Computed values

With optB86b-vdW on r2SCAN geometries, we obtain for Li diffusion by exchange with a vacancy in cubic ScAl (Pm-3m, #221) (substitutional on the Al site, paired with V_Al) (remark: the same calculation in r2SCAN missed its lab check; the whole cell distorts, so it may depend on the cell's size; an upper bound) an activation energy of diffusion at a fixed vacancy concentration of 2.71 eV.

Calculations on a C substitutional on O complexed with a Si substitutional on Hf in m-HfO2 (at the O site with 4 Hf neighbors (average distance 2.20 Å), spin moment 0 μB in the 0 charge state and 1 μB in the -1 charge state) with HSE06 hybrid DFT (remark: it has rearranged away from the named sites; one charge is never the lowest (negative U)) yield a mass-weighted displacement ΔQ between the charge states (0/-1) of 4.48 amu^½ Å and a largest displacement of an atom between the charge states (0/-1) of 0.68 Å.

With r2SCAN+rVV10, we obtain for a near-interfacial As-centered dangling bond in Al2O3-on-In0.5Ga0.5As(110) (back-bond atoms: 2 Ga, 1 In) (1.1 Å into the In0.5Ga0.5As from interface 2, the lower (110) face of In0.5Ga0.5As against Al2O3, total charge 0, reaction: As-H + H2O → As-OH + H2) (remark: one path at one site in one model; an end point may not be fully relaxed; the path dips below its start; not checked against measurements) a reaction energy (final less initial state) of 0.86 eV.

With ωB97X-D3(BJ), we obtain for the gas-phase ligand exchange Ga(C2H5)2F + Zn(C2H5)2 → Ga(C2H5)3 + Zn(C2H5)F a Ga-C distance (new bond in the first product) of 1.98 Å, a Ga-C Mayer bond order (new bond in the first product) of 1.01, a Hirshfeld charge on the Ga in the first product of 0.50 e, a Zn-F distance (new bond in the second product) of 1.76 Å, a Zn-F Mayer bond order (new bond in the second product) of 0.79 and a Hirshfeld charge on the Zn in the second product of 0.56 e.

Calculations on RhCl2(ad) → RhCl(ad) + Cl(ad) on Al/Rh-terminated RhAl(110) precovered with 4.9 × 10¹⁴ I atoms/cm² (in-plane cell area 1.01 nm²) with r2SCAN+rVV10//rev-vdW-DF2 (remark: this method puts whole depositions too far uphill) yield a reaction energy (each species adsorbed separately) of -0.49 eV.

Calculations on the reaction of adsorbed hfac with adsorbed H2O to give adsorbed Hhfac and adsorbed OH on Rh(100) (Hhfac: hexafluoroacetylacetone (enol), hfac: hexafluoroacetylacetonate) with rev-vdW-DF2 yield a O-H distance in the transition state (breaking bond) of 1.51 Å, a O-H distance in the transition state (forming bond) of 1.06 Å, a magnitude of the transition state's imaginary frequency (rigid slab) of 122 cm-1, a net Bader charge on the adsorbate in the transition state of -1.13 e and a zero-point correction to the forward barrier of -0.01 eV.

Calculations on an O atom (bonded to 2 In, 1 Ga and 1 Zn; 2.65 Å from the defect) at an O vacancy holding one H (charge -1; as H on metal; the missing O was bonded to 1 Ga and 3 Zn; nearest metals Zn at 1.6 Å, Zn at 1.8 Å, Ga at 1.9 Å, Zn at 2.0 Å and In at 3.4 Å) in glassy InGaZnO4 with LAK on r2SCAN geometries (remark: such values missed their lab check; a learned potential made the glass; metals trap two of the electrons, and in HSE06 such forms are almost never as stable as charge +1) yield a quadrupole coupling C_Q of ¹⁷O of 1.71 MHz.

With r2SCAN on r2SCAN+rVV10 geometries, we obtain for a surface Ni atom (bonded to 9 Ni, and to N of the adsorbate; 0.1 Å above the adsorbate-free surface's top heavy atom; one of 3 alike) beside the adsorbed product of the step Ti(NMe2)4 → Ti(NMe2)3* + NMe2* on bare Ni(111) surface (areal coverage of 1.20 per square nanometer) (remark: the product may have lower forms) a Bader charge of Ni (ground state) of 0.17 e, a Bader charge of Ni (with the core hole, counting its charge) of 0.28 e, a local spin moment of Ni (ground state) of 0.72 μB, a local spin moment of Ni (with the core hole) of -0.01 μB and a range of the initial-state Ni 2p3/2 shifts over the like atoms (highest less lowest) of 0.18 eV.

Calculations on Nb diffusion along the [1-100] symmetric tilt boundary with a (11-21) boundary plane in hcp Ru with r2SCAN meta-GGA (remark: this method missed its lab check) yield an energy of the substitutional Nb above the most stable state of Nb there of 0.00 eV and an energy of the pair of substitutional Nb and a vacancy on Ru sites above the most stable state of Nb there of 1.60 eV.

Calculations on a Si substitutional on In complexed with a H interstitial in cubic InP (F-43m, #216) (charge +1, spin 1/2, about C3v symmetry, nucleus: In with 4 P at 2.55 to 2.56 Å, 6.23 Å from the atom with the most spin, mean of 3 alike) with r2SCAN on HSE06 geometries (remark: this charge is never the stable one; the isotropic part lacks core polarization; in a test radical the isotropic part was over 25% off the all-electron value) yield an isotropic ¹¹⁵In hyperfine coupling a of 31.3 MHz and an axial ¹¹⁵In hyperfine coupling b (A∥ = a + 2b) of 2.18 MHz.

With r2SCAN-D4//ωB97X-D3(BJ), we obtain for the initial complex [Nb(N(CH3)2)5, H] of the gas-phase abstraction channel giving Nb(CH3NCH2)(N(CH3)2)4 + H2 (calculated as a doublet) (remark: not checked against measurements) an enthalpy at 298 K relative to the separated reactants of -67.9 kJ/mol.

Calculations on the band of the umbrella of CH3 bonded to O (2 modes per cell) at the reacting site after the step O-Hf(OMe)3* + H2S → O-Hf(OMe)2(SH)* + MeOH (earlier: Hf(OMe)4 monomer binds at O-H and loses OMe as MeOH) on α-cristobalite SiO2(101) with 4.9 single silanols per nm² (1.6 nm² cell) with DFT (PBEsol) (remark: such values missed their lab check in r2SCAN+rVV10; the product may have lower forms) yield a harmonic wavenumber (intensity-weighted mean) of 1409 cm-1.

Calculations on a neutral S atom on Ge's site in clean Ge(001)-(2×1) (A = 1.28 nm² per surface cell) with RPBE//r2SCAN+rVV10 (remark: r2SCAN+rVV10 missed its lab check; may include the trapping of the dopant's carrier) yield a segregation energy from the ninth atomic layer to the top atomic layer (negative if favourable) of -2.55 eV, a segregation energy from the ninth atomic layer to the second atomic layer (negative if favourable) of -1.14 eV, a segregation energy from the ninth atomic layer to the third atomic layer (between the dimer rows) (negative if favourable) of -0.39 eV, a segregation energy from the ninth atomic layer to the third atomic layer (under a dimer row) (negative if favourable) of -0.88 eV and a segregation energy from the ninth atomic layer to the sixth atomic layer (negative if favourable) of -0.11 eV.

Calculations on the reaction H2O → OH* + H* (dissociative adsorption) on bare wurtzite ZnO(10-10) (in-plane supercell area of 1.34 nm²) with r2SCAN+rVV10 (remark: charges from the smooth valence density) yield a Bader charge of the reacting Zn atom at the transition state of 1.29 e and a Bader charge of the reacting H atom at the transition state of 0.64 e.

Calculations on the reaction cyclo[CH(Si)CHCHCHCH]* → (Cp)* + Si* on Mo/Si-terminated tetragonal MoSi2(110) with rev-vdW-DF2 (remark: this method missed its lab check) yield an activation barrier from the adsorbed reactant of 0.33 eV.

With r2SCAN with half a core hole, we obtain for an O atom (neighbours Ga at 1.92 Å (which has 3 O), In at 2.19 Å (6 O), In at 2.21 Å (5 O), In at 2.42 Å (6 O); 2.7 Å from the defect) at an O vacancy (charge 0; the missing O was bonded to 2 In and 2 Ga; nearest metals Ga at 1.6 Å, Ga at 1.7 Å, In at 2.6 Å, In at 2.8 Å and Ga at 3.4 Å) in amorphous indium gallium oxide with an atomic In:Ga ratio of 2:1 (1 eV line broadening, absolute energy scale set by the measured peak of ZnO) (remark: not checked against measurements; a learned potential made the glass; includes a lasting rearrangement of the glass) a peak cross-section of the O K-edge absorption (1st of 4 peaks) of 1.19 Mb, a peak cross-section of the O K-edge absorption (2nd of 4 peaks) of 0.71 Mb, a peak cross-section of the O K-edge absorption (3rd of 4 peaks) of 0.67 Mb and a peak cross-section of the O K-edge absorption (4th of 4 peaks) of 0.46 Mb.

Calculations on a N substitutional on O complexed with a Ga-site vacancy in monoclinic Ga2O3 (mean bond lengths 1.84 Å to the 4 O neighbours of the Ga site and 1.87 Å to the 3 Ga neighbours of the O site, net magnetization 1 μB at charge +1 and 2 μB at charge 0, metastable configuration of charge +1) with HISS (remark: it has rearranged away from the named sites; the same atoms are lower as another defect; one charge is never the lowest (negative U); from an extrapolated curve; such values missed their lab check) yield a relaxation energy (charge 0, from the geometry of charge +1) of 4.97 eV.

With r2SCAN meta-GGA, we obtain for an O atom (bonded to 1 In, 2 Ga and 1 Zn; 2.61 Å from the defect) at an O vacancy holding one H (charge +1; as H on metal; the missing O was bonded to 2 In, 1 Ga and 1 Zn; nearest metals Ga at 2.1 Å, In at 2.2 Å, Zn at 2.3 Å, In at 2.9 Å and Ga at 3.5 Å) in amorphous 2:3:1 indium-gallium-zinc oxide (remark: not checked against measurements; a learned potential made the glass; without the cell's charged background, about 0.2 eV higher per unit of positive charge; with the core hole its sign may differ) an initial-state O 1s binding-energy shift (relative to its element's mean in the defect-free film) of -0.43 eV and an initial-state O 1s binding-energy shift (relative to the same atom without the defect) of 0.19 eV.

With transition-state theory on r2SCAN+rVV10, we obtain for the reaction Si-O + HCl → Si-Cl + H-O of one molecule with one Si-O bond in amorphous Si4O5N2 (at one 1.63 Å bond picked for a low transition state, with the attacked Si bonded to 3 O and 1 N, and the leaving O to 2 Si at an angle of 131° to the bond) (remark: not checked against measurements; a learned potential made the glass; rough, as the saddle's unstable mode wasn't resolved; the attacked bond doesn't fully break; no tunnelling or back reaction) a log10 of the prefactor in s⁻¹ (including the zero-point term, 25 °C) of 11.2, a log10 of the rate constant in s⁻¹ (once the molecule is beside the bond, 400 °C) of 4.5, a log10 of the rate per bond in s⁻¹ (in equilibrium with the gas at 1 bar, 400 °C) of 1.0, a log10 of the prefactor in s⁻¹ (including the zero-point term, 400 °C) of 11.4, a log10 of the rate constant in s⁻¹ (once the molecule is beside the bond, 900 °C) of 7.5 and a log10 of the rate per bond in s⁻¹ (in equilibrium with the gas at 1 bar, 900 °C) of 2.8.

With PBEsol ΔSCF on r2SCAN geometries, we obtain for a Be substitutional on Al complexed with a Ga substitutional on Al in wurtzite AlN (charge -1, atom: N with 1 Be at 1.82 Å, 2 Al at 1.86 Å and 1 Ga at 1.93 Å, 1.8 Å from the defect) (remark: such values missed their lab check) a core-level N 1s binding-energy shift (relative to the perfect crystal) of -0.80 eV.

With HSE06 hybrid DFT, we obtain for Bi on Si's site next to interstitial Ni in diamond cubic Si (Fd-3m) (net spin 0 μB at charge +1 and 1 μB at charge 0) (remark: the pair isn't bound at some charges; such energies were too low in their lab check) a vertical emission energy if radiative (electron capture at charge +1) of 0.07 eV, a vertical photoionization energy (electron release from charge 0) of 0.11 eV, a vertical emission energy if radiative (hole capture at charge 0) of 1.03 eV and a vertical photoionization energy (hole release from charge +1) of 1.07 eV.

Calculations on an O atom (bonded to 3 In and 1 Zn; 2.77 Å from the defect) at interstitial H (charge -1; as H on metal; nearest metals In at 1.8 Å, In at 2.0 Å, Zn at 2.9 Å, Zn at 3.1 Å and In at 3.4 Å) in amorphous In-Zn oxide (In:Zn = 2:1) with r2SCAN meta-GGA (remark: such values missed their lab check; a learned potential made the glass; usually not the lowest form at this charge) yield a quadrupole coupling C_Q of ¹⁷O of 1.54 MHz and a field-gradient asymmetry η of 0.75.

With PBEsol + harmonic transition-state theory on rescaled r2SCAN geometries and vibrations, we obtain for an additional B atom in a-W2N (mean of per-cell values, not corrected for tunneling) (remark: not checked against measurements; the glass itself settled at a site, which makes this unsure; a most stable site has a host atom moved to another place, and a lower one may have been missed; a cell of the glass isn't fully settled; the settled glass's own saddles weren't calculated, which makes the barrier unsure; for H in metallic glasses such barriers are mostly above the measured ones; a learned potential made the glass; may be off by several orders of magnitude) a log10 of the diffusivity in m²/s (25 °C) of -57.9, a log10 of the diffusivity in m²/s (100 °C) of -47.6 and a log10 of the diffusivity in m²/s (400 °C) of -29.3.

Calculations on a Be substitutional on Si complexed with a Ti substitutional on Si in 4H-SiC (4H polytype, charge -2, on the Si site with 4 C at 1.89 to 1.90 Å and the Si site with 4 C at 1.88 to 1.89 Å, atom: C with 2 Si at 1.81 Å, 1 Be at 1.91 Å and 1 Ti at 1.93 Å, 1.9 Å from the defect) with PBEsol ΔSCF on r2SCAN geometries (remark: such values missed their lab check) yield a core-level C 1s binding-energy shift (relative to the same site in the perfect crystal) of -1.99 eV and a core-level C 1s binding-energy shift (relative to the mean over C's sites in the perfect crystal) of -2.01 eV.

With PBE0-D3(BJ) on r2SCAN+rVV10 geometries, we obtain for the reaction Si-O + H2S → Si-SH + H-O of one molecule with one Si-O bond in amorphous silicon oxycarbide with 9% C and no H (modelled as Si42C10O64) (at one 1.66 Å bond picked as typical, with the attacked Si bonded to 3 O and 1 C, and the leaving O to 2 Si at an angle of 129° to the bond) (remark: the glass is a bond-switching model) a calculated gap of the cell at Γ (before the molecule comes) of 7.16 eV, a calculated gap of the cell at Γ (with the molecule beside it, before it reacts) of 5.99 eV and a calculated gap of the cell at Γ (in the product) of 7.06 eV.

Calculations on the reaction Ta(CH3O)2(NH2)* → Ta(CH3O)2(NH)* + H* on N-terminated ε-TaN(10-11) with optB88-vdW//rev-vdW-DF2 (remark: this method puts whole depositions too far uphill) yield a reaction energy (each species adsorbed separately) of -1.58 eV.

With r2SCAN meta-GGA, we obtain for an O atom (bonded to 4 In; 3.27 Å from the defect) at interstitial H (charge -1; as H on metal; nearest metals Zn at 1.6 Å, Zn at 1.6 Å, In at 2.9 Å, In at 2.9 Å and In at 3.2 Å) in amorphous indium zinc oxide with an atomic In:Zn ratio of 1:1 (remark: not checked against measurements; a learned potential made the glass; usually not the lowest form at this charge; includes a lasting rearrangement of the glass; without the cell's charged background, about 0.2 eV higher per unit of positive charge; with the core hole its sign may differ) an initial-state O 1s binding-energy shift (relative to its element's mean in the defect-free film) of 0.28 eV and an initial-state O 1s binding-energy shift (relative to the same atom without the defect) of -0.10 eV.

With rev-vdW-DF2, we obtain for CH3O adsorbed on the Al-terminated Ni2Al3(10-11) surface a shortest bond from adsorbate O to surface Al of 1.93 Å, a longest C-H bond length within the adsorbate of 1.11 Å and a C-O bond length within the adsorbate of 1.44 Å.

With r2SCAN on HSE06 geometries, we obtain for a Ni substitutional on Mg in B1 MgO (charge 0, spin 1, about Oh symmetry, nucleus: Ni with 6 O at 2.11 Å, part of the defect and with the most spin) (remark: transition-metal guests' couplings missed their lab check; the orbital term is left out, and may be large) an axial ⁶¹Ni hyperfine coupling b (A∥ = a + 2b) of 0.00 MHz.

Calculations on planar-constrained hexagonal h-AlN doped with Zr on 6.25% of cation sites and charge-balanced by 2.08% cation vacancies (in-plane cell vectors of the wurtzite phase's (0001) plane scaled by -2% biaxial strain, one special quasi-random Al44Zr3N48 cell) with HSE06 on r2SCAN+rVV10 geometries (remark: not checked against measurements) yield a highest filled level relative to the wurtzite film's (aligned at the anions) of 0.23 eV and a lowest empty level relative to the wurtzite film's (aligned at the anions) of 0.14 eV.

With ωB97M-V//ωB97X-D3(BJ), we obtain for gaseous TiH (name: titanium monohydride) an adiabatic electron affinity of 0.67 eV.

With r2SCAN meta-GGA, we obtain for interstitial K diffusion in cubic BAs (F-43m, #216) (path: the lowest for long-range travel, charge +1) (remark: not checked against measurements) a migration barrier of 1.28 eV, a migration volume (positive if pressure raises the barrier) of 1.0 Å³, a slope of the migration barrier with tensile biaxial strain in the (001) plane (minimum over orientations) of -31 meV/%, a slope of the migration barrier with tensile biaxial strain in the (001) plane (maximum over orientations) of 22 meV/%, a slope of the migration barrier with tensile strain under uniaxial stress along [110] (minimum over orientations) of -132 meV/% and a slope of the migration barrier with tensile strain under uniaxial stress along [110] (maximum over orientations) of 102 meV/%.